## SiO2/Si3N4, Si atom (bonded to 3 N at 1.79 to 2.07 Å; 3.5 Å from the defect's centre; 6.2 Å into the amorphous Si3N4 from the other interface) at an N vacancy (charge -3; 4.6 Å into the amorphous Si3N4 from the interface) in a stack
r2SCAN ΔSCF on HSE06 geometries results
remark: atoms' shifts narrowly missed their lab check; one small model of the interface; atoms move off their sites; the frozen core made Si's shifts 12% too large in test molecules; not converged with the cell's size
Si 2p XPS peak shift toward higher binding energy from the average position inside the amorphous Si3N4 before the defect is introduced: -3.24 eV

## HfO2/SiO2 on Si0.75Ge0.25(001) strained to Si, Si atom (bonded to 1 H at 1.48 Å, 2 Si at 2.35 Å and 1 Ge at 2.39 Å; bonded to the added H; 1.6 Å into the Si0.75Ge0.25 from the Si0.75Ge0.25/SiO2 interface at the channel's upper face) at a Si vacancy with added 2 H (charge -1; spin moment 1 μB; 2.5 Å into the Si0.75Ge0.25 from the Si0.75Ge0.25/SiO2 interface at the channel's upper face) in a stack
PBEsol ΔSCF on HSE06 geometries results
remark: atoms' shifts narrowly missed their lab check; one small model of the interface; the alloy is an ordered stand-in; the mean of any spin-split line; the frozen core made Si's shifts 12% too large in test molecules
Si 2p core-level shift relative to the same atom in the defect-free structure: -0.35 eV

## SiO2 on the polar planes of SiC (4H polytype), Si atom (bonded to 1 O at 1.66 Å and 2 C at 1.88 Å; 1.8 Å from the defect's centre; 0.9 Å into the 4H-SiC from the interface at the Si face (0001) of 4H-SiC) at a C vacancy (charge 0; 1.3 Å into the 4H-SiC from the interface at the Si face (0001) of 4H-SiC) in a stack
r2SCAN ΔSCF on HSE06 geometries results
remark: atoms' shifts narrowly missed their lab check; one small model of the interface; atoms move off their sites; the frozen core made Si's shifts 12% too large in test molecules
Si 2p core-level shift relative to the same atom in the defect-free structure: -0.28 eV

## SiO2 on Si(001) (model 3), Si atom (bonded to 3 Si at 2.32 to 2.36 Å; 2.1 Å from the defect's centre; 4.6 Å into the Si from the interface) at a Si vacancy (charge -2; 3.4 Å into the Si from the interface) in a stack
PBEsol ΔSCF on HSE06 geometries results
remark: atoms' shifts narrowly missed their lab check; one small model of the interface; the frozen core made Si's shifts 12% too large in test molecules; not converged with the cell's size
Si 2p core-level shift relative to the mean binding energy inside defect-free Si: -1.13 eV
Si 2p initial-state shift with respect to the average binding energy in the interior of the silicon without the defect: -0.96 eV